Calculated properties

Task: estimate the r2SCAN result for Ge1 N2 Zn1 (space group No. 166) (+1% (101̄0) biaxial strain).
Answer: strain along the (101̄0) plane normal -0.530 %

Task: estimate the HSE06 result for Al1 Fe4 Si2 V1 (space group No. 166) (-2.25% (101̄0) biaxial strain).
Answer: strain along the (101̄0) plane normal 1.302 %

Q: What does r2SCAN give for InAl4N2P3 (space group R3m) (+1% biaxial strain in the (10-10) plane)?
A: The strain along the (101̄0) plane normal is -0.756 %.

Task: estimate the HSE06 result for Y2In2GaN5 (space group R-3m) (-1.5% biaxial strain in the (10-10) plane).
Answer: strain along the (101̄0) plane normal 1.444 %

Task: estimate the r2SCAN result for α-AgAlO₂ (+0.75% (101̄0) biaxial strain).
Answer: strain along the (101̄0) plane normal -0.363 %

Q: What does r2SCAN give for Ni1 Pt1 (space group No. 166) (+2.25% (101̄0) biaxial strain)?
A: The strain along the (101̄0) plane normal is -1.693 %.

Q: What does HSE06 give for Mg2 Pb3 S3 Se2 (space group No. 166) (+2% (101̄0) biaxial strain)?
A: The strain along the (101̄0) plane normal is -1.728 %.

Task: estimate the HSE06 result for Cd3 Mg2 S4 Se1 (space group No. 160) (-0.75% (101̄0) biaxial strain).
Answer: strain along the (101̄0) plane normal 0.771 %

Q: What does r2SCAN give for O2 Sr1 Zn1 (space group No. 166) (+2% (101̄0) biaxial strain)?
A: The strain along the (101̄0) plane normal is -2.134 %.

Q: What does HSE06 give for Ga2 O5 Zn2 (space group No. 160) (-1.5% (101̄0) biaxial strain)?
A: The strain along the (101̄0) plane normal is 1.767 %.